Formula; Symmetry; Case; Theory; Remark; Result
Ga_Si substitutional defect near the Si3N4/GaN interface, polar-face model; -; 5.0 Å into the amorphous Si3N4 from interface 2, the N face, (000-1), of GaN against Si3N4, at a site bonded to 4 N; r2SCAN; "one site in one model; involves a charge at which the stack's own anions bond to each other; the same calculation in HSE06 missed its lab check"; ε(+1/0) − E_VBM, GaN 1.17 eV
C; Fd-3m; Pt on C's site, charge -1, spin 3/2, about Td symmetry, nucleus: C with 4 C at 1.52 to 1.55 Å, 3.94 Å from the atom with the most spin, mean of 12 alike; HSE06; -; "¹³C Fermi contact term a 13.5 MHz; anisotropic ¹³C HFC A_aniso (A∥ = A_iso + 2A_aniso) 1.18 MHz; integrated spin magnetization in the atom's Voronoi volume 0.029 electrons; l = 0 projected spin population in the atom's PAW sphere 0.006 electrons; site-projected net spin of p character (PAW sphere) 0.016 electrons"
amorphous GaZnO_x (Ga/Zn = 5/1); -; "O atom (bonded to 2 Ga and 1 Zn; 3.05 Å from the defect) at interstitial H (charge -1; as H on metal; nearest metals Ga at 1.5 Å, Ga at 2.4 Å, Ga at 2.6 Å, Ga at 3.0 Å and Ga at 3.1 Å)"; HSE06 on r2SCAN geometries; "such values missed their lab check; a learned potential made the glass; usually not the lowest form at this charge"; ¹⁷O C_Q 5.97 MHz
monoclinic HfO2; P21/c; Ti on Hf's site next to interstitial N, net spin 0 μB at charge +3 and 1 μB at charge +2, in a metastable form at charge +2; HSE06; it has rearranged away from the named sites; "E(3+/2+) - E_VBM 3.20 eV; E_CBM - E(3+/2+) 2.52 eV"
reaction Hf(CH3O)(MeCp)* → Hf(MeCp)* + CH3O* on Si-terminated HfSi(210) (axes b < c < a); -; -; harmonic transition-state theory on optB88-vdW//rev-vdW-DF2; the same calculation in rev-vdW-DF2 missed its lab check on barriers; "lg(k_fwd/s⁻¹) at 200 °C -4.6; lg(k_fwd/s⁻¹) at 300 °C -1.4; lg(k_fwd/s⁻¹) at 400 °C 0.8; log10 of the backward rate constant in site⁻¹ s⁻¹ at 300 °C and unit coverages 6.4"
clean Si(001)-(2×1) surface; -; band of the antisymmetric Ge-H stretch of GeH2 bonded to Ge and Si (one mode per cell) at the reacting site after the step Ge2H6(g) → Ge2H5* + H* (at neighbouring atoms of two dimers in one row (bare Si and bare Si)), 2.4 nm² supercell; r2SCAN+rVV10; "not checked against measurements; the product may have lower forms"; IR intensity per cell with the field normal to the surface 5.4 km/mol
tetragonal SrTiO3; No. 140; substitutional aluminum impurity at the titanium site, spin-polarized, total moment 2 μB at charge state +1 and 1 μB at charge state 0; HISS; "one charge is never the lowest (negative U); depends on the cell's size; the host itself traps this carrier about as well; may include a distortion of the host itself; this method missed its lab check"; "E(+/0) - E_VBM 0.78 eV; donor ionization energy (+/0) 3.28 eV"
bulk solid phase of LaCl3; P63/m; etch reaction LaCl3(s) + iPrOH(g) → LaCl2(OiPr)(g) + HCl(g); rev-vdW-DF2//r2SCAN+rVV10; only r2SCAN+rVV10 has a lab check's verdict; ΔE_rxn per atom removed (overall reaction) 3.51 eV
N1 V2; No. 162; oxygen diffusing interstitially, at the energy maximum along the (001) in-plane migration path, O 4-fold coordinated by V; r2SCAN; -; "nearest O–V separation 1.85 Å; distance from O to the nearest ideal V lattice site 1.38 Å; site-to-site distance d for the O jump 1.47 Å"
Ni2 Si1; No. 62; substitutional silver impurity at the nickel site, lowest-energy inequivalent site, rich limits bounded by the elemental phases or spontaneous vacancy formation, competing compounds not considered; PBEsol on r2SCAN geometries; not checked against measurements; "Ag impurity formation energy in the Ni-rich limit, referenced to bulk Ag 1.95 eV; Ag impurity formation energy in the Si-rich limit, referenced to bulk Ag 1.01 eV"
pristine Al(111); -; band of the antisymmetric deformation of CH3 bonded to N (4 modes per cell) at the reacting site after the step SiMe3(NMe2) → SiMe3* + NMe2*, 1.1 nm² supercell; rev-vdW-DF2; "not checked against measurements; the product may have lower forms"; IR intensity per cell with the field normal to the surface 2.8 km/mol
unfunctionalized GaN(10-10); -; ordered monolayer of the carboxylic acid C13H10O2 (R-COOH → RCOO* + H*, R = biphenyl-4-yl, H* on a surface anion), coverage 3.04 molecules nm⁻², 1 per surface cell; r2SCAN+rVV10 on rev-vdW-DF2 geometries; not checked against measurements; SAM formation energy per molecule vs the unfunctionalized surface and gas-phase precursor (negative if exothermic) -4.44 eV
gaseous SnH2(thf); -; name: dihydrido(tetrahydrofuran)tin; G0W0@ωB97X-D3(BJ)//ωB97X-D3(BJ); not checked against measurements; "negative of the energy of occupied level 8 relative to vacuum, counted from the highest, degenerate levels grouped 14.8 eV; negative of the energy of occupied level 9 relative to vacuum, counted from the highest, degenerate levels grouped 15.4 eV; negative of the energy of occupied level 10 relative to vacuum, counted from the highest, degenerate levels grouped 16.4 eV; negative of the energy of occupied level 11 relative to vacuum, counted from the highest, degenerate levels grouped 17.7 eV; negative of the energy of occupied level 12 relative to vacuum, counted from the highest, degenerate levels grouped 17.9 eV; negative of the energy of occupied level 13 relative to vacuum, counted from the highest, degenerate levels grouped 20.4 eV"
hydroxyl-covered hexagonal La2O3(0001) bearing 10.0 OH groups per square nanometer; -; "surface O atom (bonded to 3 La, and to Al of the adsorbate; 0.3 Å below the adsorbate-free surface's top heavy atom; one of 2 alike) beside the adsorbed product of the step O-H* + O-AlEt2* → (O)2AlEt* + C2H6 (earlier: AlEt3 monomer binds at O-H and loses Et as C2H6), surface concentration Γ = 0.83 nm⁻²"; r2SCAN+rVV10; "one of several forms of this termination; the surface is metastable, as it has a lower form; the product may have lower forms"; "shortest O-La bond distance 2.33 Å; largest bonded O–La distance 2.93 Å; O(surface)-Al(adsorbate) bond distance 1.77 Å"
Al1 Ru1; No. 221; substitutional Cu-Cu pair on Ru sites, CsCl prototype, 108-site cell, d_pair = 3.08 Å, d_sites = 2.98 Å, 4 host atoms neighboring both defects; RPBE on rescaled r2SCAN geometries; not checked against measurements; binding energy (positive for attraction) 0.019 eV
ZrO2 (polar orthorhombic, No. 29) doped with Sr and Ta on 6.25% and 12.5% of the cation sites respectively; -; fully relaxed, single Zr26Ta4Sr2O64 SQS; r2SCAN+rVV10; -; "cell volume per cation 34.27 Å3; mean polar shift of the anions from ideal fluorite positions 0.255 Å"
Pd in place of one Ru atom 0.3 Å below the Ru(10-11) surface; -; -; rev-vdW-DF2; -; "h_Pd above the clean-surface top atomic plane -0.15 Å; shift of Pd from its lattice site 0.15 Å; shortest d(Pd–Ru) 2.66 Å; Bader charge on Pd -0.28 e; Δr_max (host atoms) 0.05 Å"
β-Ga2O3; C2/m; C on O's site next to Zn on Ga's site, charge 0, spin 1/2, on the Ga site with 4 O at a mean 1.84 Å and the O site with 3 Ga at a mean 1.87 Å, about C1 symmetry, nucleus: Zn with 3 O at 1.88 to 1.95 Å and 1 C at 2.15 Å, part of the defect, 2.15 Å from the atom with the most spin; PBEsol on HSE06 geometries; -; "⁶⁷Zn quadrupolar coupling constant C_Q 31.4 MHz; integrated spin magnetization in the atom's Voronoi volume 0.113 electrons"
dissociation of adsorbed Al(C2H5)2Cl into adsorbed Al(C2H5)Cl and C2H5 on the Al-terminated NiAl(100) surface; -; -; harmonic transition-state theory on optB88-vdW//rev-vdW-DF2; the same calculation in rev-vdW-DF2 missed its lab check on barriers; "lg(k_fwd/s⁻¹) at 200 °C 10.7; lg(k_fwd/s⁻¹) at 300 °C 11.1; lg(k_fwd/s⁻¹) at 400 °C 11.3; log10 of the backward rate constant in site⁻¹ s⁻¹ at 300 °C and unit coverages 5.6; log10 of the reactive uptake coefficient per gas-surface collision at T = 300 °C 0.0"
O on N's site with added H near the interface of pseudomorphic Al0.25Ga0.75N on GaN(0001); -; 3.4 Å into the Al0.25Ga0.75N from interface 1, the Ga face, (0001), of GaN against Al0.25Ga0.75N; HSE06; one site in one model; spin-only total magnetic moment of the supercell, charge state 0 0.00 μ_B
amorphous InGaZnO_x (In/Ga/Zn molar ratio 1/2/1); -; "In atom (neighbours O at 2.06, 2.08, 2.10 and 2.10 Å; nearest metal Ga at 3.19 Å; 3.4 Å from the defect) at interstitial H (charge +1; as a hydroxyl; nearest metals Ga at 2.4 Å, Zn at 2.6 Å, Ga at 2.7 Å, Ga at 3.3 Å and In at 3.4 Å)"; LAK ΔSCF on r2SCAN geometries; "not checked against measurements; a learned potential made the glass; without the cell's charged background, about 0.2 eV higher per unit of positive charge"; In 3d chemical shift in binding energy, referenced to the average of all In sites in the defect-free film 0.99 eV
amorphous InGaZnO_x (In/Ga/Zn molar ratio 2/1/2); -; "11 non-hydroxyl O atoms (those within 4 Å of the defect) at interstitial H (charge -1; as a hydroxyl; nearest metals In at 2.6 Å, In at 2.6 Å, Zn at 2.8 Å, In at 2.9 Å and Zn at 3.1 Å)"; r2SCAN; "not checked against measurements; a learned potential made the glass; it may ionize in a larger cell; metals trap two of the electrons, and in HSE06 such forms are almost never as stable as charge +1; without the cell's charged background, about 0.2 eV higher per unit of positive charge"; mean O 1s binding energy shift in the initial-state approximation, relative to the same atoms without the defect -0.16 eV
Sb at the Σ13 (431)[-111] symmetric tilt grain boundary in bcc Mo; -; one solute atom per 1.01 nm²; PBEsol; only its sign in r2SCAN was checked against measurements; ΔW_sep per solute atom (Rice-Wang), solute at the most stable site of either fracture surface, negative for embrittlement -2.42 eV
alpha-quartz SiO2; -; substitutional aluminum impurity at the silicon site next to an oxygen-site vacancy, total magnetic moment 0 μB for q = +1 and 1 μB for q = 0, metastable configuration at q = 0; r2SCAN; "one charge is never the lowest (negative U); from an extrapolated curve; such values missed their lab check"; relaxation energy in charge state 0, from the equilibrium geometry of charge state +1 1.88 eV
NbC; Fm-3m; Si migration by the vacancy mechanism, on Nb's site, paired with a vacancy of Nb; PBEsol on r2SCAN geometries; "not checked against measurements; the ideal crystal is unstable in this method"; binding energy of the solute–vacancy pair (positive values mean binding) 0.01 eV
zinc blende GaN with Be on 12.5% of the cation sites and Sn on 12.5% of the cation sites; -; stress-free, one quasi-random Ga36Be6Sn6N48 cell; r2SCAN+rVV10; not checked against measurements; energy relative to the wurtzite-type (B4) structure -14.8 meV per formula unit
Pca2_1 Hf0.5Zr0.5O2 (001) slab in vacuum (6 cation layers); -; polarization along c, Hf and Zr on alternating planes, (1×2) surface cell of 53 Å² with 3 OH⁻ bound to the positive side and 3 H⁺ to the negative side; r2SCAN+rVV10; "not checked against measurements; includes the effect of the field from its faces' net charge; rough, as the bare film leaves this phase"; ΔE per surface charge pair added by H2O uptake, vs. the bare slab (negative if favorable) -1.732 eV
bare amorphous InGaZnO4; -; band of the Ga-C stretch of CH3 bonded to Ga (one mode per cell) at the reacting site after the step AlMe2* → AlMe* + Me* (earlier: AlMe3 monomer dissociates at its bond to Me), 1.2 nm² cell; rev-vdW-DF2; "one small patch, and a learned potential made the glass; the product may have lower forms"; mean bond length ⟨r⟩ of the stretching bonds 1.945 Å
coherent Ir(111)/Ru(0001) interface doped with Zn; -; A = 0.77 nm² per solute, coincidence lattice of 1:1 surface meshes, azimuthal rotation 0°, Ru strained by 0.5% and 0.5%; PBEsol; "the same calculation in r2SCAN missed its lab check; an idealized interface, with no sites tried inside the Ru; the conductor would break within itself first"; effect of solute on work of separation, per solute atom, Rice-Wang (positive = cohesion-enhancing, negative = embrittling), Ir-side fracture surface carrying the solute -0.68 eV
Ga1 P1; -; substitutional tin impurity at the phosphorus site, charge 0, spin 1/2, about C1 symmetry, nucleus: P with 4 Ga at 2.33 to 2.37 Å, 3.97 Å from the atom with the most spin; PBEsol on HSE06 geometries; -; integrated spin magnetization in the atom's Voronoi volume 0.031 electrons
β-Si3N4(0001) with NH2 at 6.0 × 10¹⁴ cm⁻² and NH at 6.0 × 10¹⁴ cm⁻²; -; "reaction N-SiHCl2* + N → N-SiCl2* + NH (hydrogen abstraction by a radical; following N-H* + SiHCl3 → N-SiHCl2* + HCl; the grafted Si is bonded to one NH of the surface), 1.50 nm² surface cell"; r2SCAN+rVV10; not checked against measurements; "energy barrier relative to the adsorbed reactants 0.41 eV; E(TS) − E(separated reactants) 0.30 eV; reverse activation energy relative to the adsorbed products 0.21 eV; overall barrier for reaction and desorption, taken as the largest uphill energy difference from any earlier to any later state 0.43 eV"
supported Au_3 on the bare CoSi2(111) surface terminated by the Si-Co-Si trilayer; -; putative global minimum, unreacted with the surface; r2SCAN+rVV10; this method missed its lab check; "per-atom dissociation energy of the supported cluster into isolated adatoms -0.35 eV; detachment energy of one atom to an isolated adatom -0.37 eV; formation energy per atom with respect to bulk metal 0.01 eV; mean adsorption energy per atom relative to free atoms (positive = exothermic) 3.81 eV"